Simulation summary

When Ir_Si in 4H-SiC (4H polytype, +1 charge state at the silicon h site) is calculated with PBEsol (partly with r²SCAN force constants) + T-matrix (remark: not checked against measurements; the defect's scattering is probably a little low; a weak resonance can come from the cell's size; from a small supercell, whose images affect the defect strongly; the force constants are rough), the phonon frequency at the scattering resonance is 3.2 THz.
We ran r²SCAN + T-matrix on Mo_Al in wurtzite AlN (charge state +1, 2 unpaired electrons) (remark: not checked against measurements; the defect's scattering is probably a little low; a weak resonance can come from the cell's size; leaves out scattering by the defect's spin or reorientation) and found that its phonon frequency at the scattering resonance is 3.1 THz.
We ran PBEsol (partly with r²SCAN force constants) + T-matrix on Ir_Si in diamond cubic Si in Fd-3m (zero net charge, N↑ − N↓ = 1) (remark: not checked against measurements; leaves out scattering by the defect's spin or reorientation; rough, as its electronic state depends on the k-points) and found that its phonon frequency at the scattering resonance is 1.8 THz.
When Co_B in c-BP (q = +1, spin S = 1/2) is calculated with PBEsol (partly with r²SCAN force constants) + T-matrix (remark: not checked against measurements; leaves out scattering by the defect's spin or reorientation; rough, as its spin state depends on the k-points), the phonon frequency at the scattering resonance is 2.9 THz.
When Ti_Mg in B1 MgO (defect charge of +2) is calculated with PBEsol (partly with r²SCAN force constants) + T-matrix (remark: not checked against measurements; the defect's scattering is probably a little low; a weak resonance can come from the cell's size), the phonon frequency at the scattering resonance is 5.9 THz.
We ran PBEsol (partly with r²SCAN force constants) + T-matrix on Cu_i in wurtzite ZnO (defect charge of +1) (remark: not checked against measurements; the defect's scattering is probably a little low; a weak resonance can come from the cell's size) and found that its phonon frequency at the scattering resonance is 1.6 THz.
We ran HSE06 (partly with r²SCAN force constants) + T-matrix on Br_Ge in Ge-I (defect charge of +1) (remark: not checked against measurements; rough, as its electronic state depends on the k-points; rough, as an atom is too loosely held to be harmonic) and found that its phonon frequency at the scattering resonance is 1.4 THz.
When O_i in alpha-GaN (q = +1, spin S = 1/2) is calculated with r²SCAN + T-matrix (remark: not checked against measurements; the defect's scattering is probably a little low; a weak resonance can come from the cell's size; leaves out scattering by the defect's spin or reorientation), the phonon frequency at the scattering resonance is 3.6 THz.
We ran HSE06 (partly with r²SCAN force constants) + T-matrix on Ge_C in cubic diamond (C) (charge state q = 0) (remark: not checked against measurements) and found that its phonon frequency at the scattering resonance is 8.7 THz.
We ran PBEsol (partly with r²SCAN force constants) + T-matrix on Se_O in α-Al2O3 in R-3c (charge state q = 0) (remark: not checked against measurements) and found that its phonon frequency at the scattering resonance is 3.7 THz.
We ran r²SCAN + T-matrix on Na on B's site in BN in F-43m (charge -2) (remark: not checked against measurements; the defect's scattering is probably a little low; a weak resonance can come from the cell's size) and found that its phonon frequency at the scattering resonance is 7.7 THz.
When Cl on As's site in zinc-blende GaAs in F-43m (neutral, Cl relaxed off the site) is calculated with PBEsol (partly with r²SCAN force constants) + T-matrix (remark: not checked against measurements; rough, as an atom is too loosely held to be harmonic), the phonon frequency at the scattering resonance is 1.1 THz.